First-principles data

crystal	space group	case	theory	remark	result
electron-impact cracking of GeH₂Br₂ gas to GeHBr₂⁺ + H + 2e⁻	-	-	r2SCAN-D4//ωB97X-D3(BJ)	not checked against measurements	thermochemical threshold energy at 0 K 11.20 eV
amorphous InGaZnO₄	-	O atom (of a hydroxyl; neighbours Zn at 1.94 Å (which has 4 O), In at 2.15 Å (5 O), In at 2.30 Å (5 O); H at 1.016 Å; 1.02 Å from the defect) at interstitial H (charge +1; as a hydroxyl; nearest metals In at 2.5 Å, Ga at 2.5 Å, Zn at 2.5 Å, In at 2.5 Å and In at 3.0 Å)	r2SCAN with half a core hole	such values missed their lab check; a learned potential made the glass	shift of the onset of the O K-edge absorption (relative to the same atom without the defect) 1.89 eV; shift of the centroid of the O K-edge absorption (relative to the same atom without the defect) 1.34 eV
gaseous FeCl3	-	name: iron trichloride	ωB97X-D3(BJ)	-	Hirshfeld charge on the Fe atom 0.52 e; Hirshfeld charge on each Cl atom -0.17 e; Hirshfeld spin population on the Fe atom 4.06; Hirshfeld spin population on each Cl atom 0.31
wurtzite ZnO with 50% Mg on the cation sublattice	-	(0001) film, ε_xx = ε_yy = -1%, single SQS cell (Zn₂₄Mg₂₄O₄₈)	r2SCAN+rVV10	-	density 4.349 g/cm³; effective polar phonon frequency (perpendicular to c) 470 cm-1; effective polar phonon frequency (along c) 435 cm-1
sapphire (aluminum(III) oxide)	-	H interstitial next to F on the O site, charge -1, spin 1/2, about C1 symmetry, nucleus: H with 1 Al at 1.58 Å, part of the defect, 2.17 Å from the atom with the most spin	HSE06	this charge is never the stable one	principal ¹H hyperfine value (smallest in size) 33.3 MHz; principal ¹H hyperfine value (middle in size) 37.6 MHz; principal ¹H hyperfine value (largest in size) 78.4 MHz
H₂ on the wurtzite ZnO (101̄0) surface, bare	-	undissociated, 0.75 molecules/nm²	RPBE-D3//r2SCAN+rVV10	-	adsorption energy (negative if bound) -0.19 eV
aluminium nitride (AlN)	P6₃mc	primary knock-on aluminum atom, wurtzite structure, bonded to 4 N, 192-atom cell at 0 K, kicked along [0.78 0.11 -0.89 -1], 52° from pointing at a bonded neighbour, on a line that passes 1.0 Å from the Al atom 4.2 Å ahead	r2SCAN molecular dynamics	-	farthest excursion of the struck atom (after a recoil of 11.9 eV) 1.69 Å; farthest excursion of the struck atom (after a recoil of 14.3 eV) 2.06 Å; farthest excursion of the struck atom (after a recoil of 17.2 eV) 2.47 Å; farthest excursion of the struck atom (after a recoil of 20.6 eV) 2.78 Å; farthest excursion of the struck atom (after a recoil of 24.8 eV) 3.02 Å; farthest excursion of the struck atom (after a recoil of 29.7 eV) 3.22 Å
Ti	P63/mmc	in tension along [0001], other stresses relaxed	r2SCAN	in r2SCAN the structure is unstable, or nearly so, even before it's strained	distance between the Ti-Ti neighbours that the load stretches most (at 42.5% tensile strain) 3.655 Å; distance between the Ti-Ti neighbours that the load stretches most (at 45% tensile strain) 3.706 Å; distance between the Ti-Ti neighbours that the load stretches most (at 47.5% tensile strain) 3.758 Å; distance between the Ti-Ti neighbours that the load stretches most (at 50% tensile strain) 3.811 Å
a-InGaZnO (In:Ga:Zn = 2:2:1)	-	O atom (bonded to 1 In, 1 Ga and 1 Zn at 1.89 to 2.20 Å), defect-free, melt-quenched sample 2	LAK on r2SCAN geometries	such values missed their lab check; a learned potential made the glass	quadrupole coupling C_Q of ¹⁷O 3.50 MHz
one additional O atom incorporated in an amorphous Ta₂N matrix	-	mean of the supercells, without zero-point correction	PBEsol on rescaled r2SCAN geometries	not checked against measurements; the glass itself settled at a site, which makes this unsure; a most stable site has a host atom moved to another place, and a lower one may have been missed; for H in metallic glasses such barriers are mostly above the measured ones; a learned potential made the glass	activation energy of diffusion 1.94 eV
a 2-atom Co cluster on TiN(111), with a full layer of O in the places of the next N	-	lowest heaped or upright form	r2SCAN+rVV10	an idealized termination	shortest Co-Co distance within the cluster 2.14 Å; shortest distance to a surface O atom 2.06 Å; net Bader charge on the cluster 0.82 e; net Hirshfeld spin moment on the cluster 4.9 μB; adhesion energy against the free cluster frozen in this shape (positive if bound) 2.63 eV
second transition state in the aqueous oxidation of the Ge-Si bond of Ge(SiH3)(OH)2-SiH3 (a cluster model of SiGe) by HO2⁻	-	4 further explicit waters, etchant at 1 mol/L, multistep oxidation; at this point: Ge-O forms, Ge-Si breaks, O-O breaks and H transfer	B3LYP-D4/C-PCM	-	Ge-Si distance (bond to the leaving group) 2.750 Å; magnitude of the imaginary frequency 241 cm-1; Ge-O distance (forming bond) 2.567 Å; angle between the forming bond and the bond to the leaving group 38 degrees